DFT results

## uncovered (0001) face of cobalt, surface Co atom (bonded to 9 Co, and to C and S of the adsorbate; 0.3 Å above the adsorbate-free surface's top heavy atom) beside reacted thiophene (rearranged), coverage 1.19 × 10¹⁴ cm⁻²
r2SCAN+rVV10 results
remark: other products may be lower
smallest bonded Co–Co distance: 2.41 Å
upper end of the Co–Co bond-length range: 2.62 Å
Co–C bond length to the adsorbate: 1.96 Å
Co–S bond length to the adsorbate: 2.25 Å